Simulation summary

As$_{2}$CaNi$_{2}$Y (space group P$\bar{3}$m1, No. 164), antimony replacing arsenic, 25% Sb; HSE12s; electronic density of states near the Fermi level (within about 0.4 eV) 0.261 states/eV per atom
high-pressure orthorhombic FeP$_{4}$(001) surface, 10.9 Å film; r2SCAN+rVV10; E$_{vac}$ − E$_{F}$ 5.4 eV
wurtzite InP (space group P63mc), Mo substituting for In, 1 in 18; PBEsol+DMFT; maximum long-time d-shell magnetic moment in the paramagnetic phase 0.915 Bohr magnetons; highest instantaneous on-site magnetic moment of the d electrons 1.832 Bohr magnetons
SeTeZr (space group C2/m, No. 12), 2D sheet, 2 layers; r2SCAN+D3(BJ); valence band maximum below the vacuum level 5.1 eV
CrHO$_{2}$ (space group Cc, No. 9), neutral native oxygen interstitial, 32-atom cell, from the pure elements; HSE06 (remark: doubtful: it includes the strain energy of another functional's geometry); defect formation energy 3.3 eV
rutile-type CaCl$_{2}$(101) surface, 13.9 Å film; vdW-DF; E$_{vac}$ − E$_{CBM}$ 2.1 eV
NiSi (space group C2/m, No. 12); optB86b-vdW; electronic density of states near the Fermi level (within about 0.2 eV) 0.307 states/eV per atom; average v$_{F}$ 6.612 10⁵ m/s
PdRh$_{3}$(110) surface (space group P4/mmm, No. 123), 7.6 Å film; PBEsol (remark: doubtful); electronic density of states near the Fermi level (within about 0.2 eV) 1.795 states/eV per atom
Co$_{4}$FeIr$_{2}$ (space group Amm2, No. 38); r2SCAN; electronic density of states near the Fermi level (within about 0.4 eV) 0.885 states/eV per atom; spin polarization ratio near the Fermi energy -39.77 %; highest spin magnetic moment among all atomic sites 3.139 Bohr magnetons; energy of mixing ΔE$_{mix}$ (reference states: Ir$_{3}$Co$_{4}$ and Fe$_{3}$Co$_{4}$, both in space group I4/mmm) -33.73 meV per atom
Pb2SeTe (space group Pmmn), neutral F interstitial, 32-atom cell, from the pure elements; PBEsol; defect formation energy -2.1 eV
GaO$_{8}$Pt$_{3}$ (space group R$\bar{3}$m, No. 166), neutral native gallium interstitial, 24-atom cell; r2SCAN+D3(BJ); maximum atomic displacement in the host lattice 0.265 Å
C$_{4}$MoTa$_{2}$W(11$\bar{2}$0) surface (space group P3m1, No. 156), 4.4 Å film; PBEsol; E$_{vac}$ − E$_{F}$ 4.3 eV
Mo$_{2}$S$_{3}$Se$_{3}$Ta (space group Cm, No. 8), 2D sheet, 2 layers; HISS (remark: doubtful); E$_{vac}$ − E$_{F}$ 6.0 eV
SrLaNiO4 (space group I4mm), (100) surface, 9.5 Å film; optPBE-vdW (remark: doubtful); E$_{vac}$ − E$_{F}$ 4.0 eV
BIr$_{2}$Zn$_{2}$ (space group P4/mbm, No. 127), neutral vacancy on the zinc sublattice, 40-atom cell; HSE06; electronic density of states near the Fermi level (within about 0.4 eV) 0.255 states/eV per atom
Ir$_{2}$Sc$_{4}$Si, thin (0001)-oriented layer, about 15 Å thick (on the ordered crystal's own axes), with Y for the outermost Sc; MS-B86bl; E$_{vac}$ − E$_{F}$ 2.2 eV
As$_{3}$Cd$_{3}$PbSb$_{3}$Sn$_{2}$ (space group Cm, No. 8); sX-LDA; electronic density of states near the Fermi level (within about 0.4 eV) 0.099 states/eV per atom
Bi$_{2}$PdSn$_{3}$Sr$_{3}$ (space group P31m, No. 157), neutral tin antisite on the bismuth site, 27-atom cell; r2SCAN; average outward displacement of the defect's nearest neighbors -0.044 Å; maximum atomic displacement in the host lattice 0.111 Å
NbW (space group Amm2, No. 38); r2SCAN; computed bandgap 0.0 eV
Nb$_{5}$Si$_{3}$ (space group Fmmm, No. 69), chromium replacing silicon (9-fold site), 1 in 12; r2SCAN; a-axis lattice constant 9.302 Å; cell parameter along the b axis 9.320 Å; c-axis lattice parameter 11.94 Å; mean dopant-site bond length (CN = 9) 2.614 Å; per-atom volume change ΔV/V$_{0}$ 0.425 %
AuCu$_{2}$NiSn$_{2}$(100) surface (space group C2/m, No. 12), 6.5 Å film; PBEsol; E$_{vac}$ − E$_{F}$ 4.5 eV
YC$_{3}$O$_{6}$H$_{3}$ (space group R3m, No. 160), neutral vacancy on the hydrogen sublattice, 26-atom cell; r2SCAN; net magnetic moment of the simulation cell (spin only) 1 Bohr magnetons; highest spin magnetic moment among all atomic sites 0.235 Bohr magnetons
Ta2WMn, (100) film, about 9 Å thick ({110} on the underlying cubic axes); HSE12s+SOC; computed bandgap 0.0 eV
AsSbSr$_{3}$(100) surface (space group Pmmn, No. 59), 9.5 Å film; HSE06; E$_{vac}$ − E$_{CBM}$ 2.5 eV
AlPRu$_{2}$ (space group Cmcm, No. 63); PET-MAD-S 1.6 (machine-learned potential); cell volume per atom 13 Å3/atom
CuGaOS (space group P2$_{1}$/c, No. 14); r2SCAN+rVV10; cell volume per atom 16 Å3/atom
MnCo3Al4 (space group P4/mmm); PBEsol; cell volume per atom 12 Å3/atom
Ru$_{4}$ScZr$_{3}$ (space group R$\bar{3}$m, No. 166), magnesium replacing scandium, 1 in 4; r2SCAN+rVV10; electronic density of states near the Fermi level (within about 0.4 eV) 0.301 states/eV per atom
Ni$_{3}$PtSi$_{4}$ (space group P2$_{1}$/m, No. 11), zinc replacing silicon (next to 6 Ni and 2 Si), 1 in 16; HSE06; electronic density of states near the Fermi level (within about 0.4 eV) 0.192 states/eV per atom
O$_{6}$ScTaZr(100) surface (space group P4$_{2}$nm, No. 102), 7.2 Å film; TM; computed minimum direct band gap 3.590 eV
ordered CdS$_{0.5}$Se$_{0.5}$(100) surface (space group Pmmn, No. 59), 3.9 Å film; PBEsol; valence band maximum below the vacuum level 5.3 eV
AlHf$_{2}$MgNi$_{4}$(10$\bar{1}$0) surface (space group P$\bar{3}$m1, No. 164), 10.7 Å film; r2SCAN+rVV10; computed bandgap 0.0 eV